Computed values

* MgPb (Pmma, No. 51): PBEsol mean Fermi velocity 11.45 10⁵ m/s
* L11 CuNi (R-3m, No. 166): PBEsol mean Fermi velocity 3.467 10⁵ m/s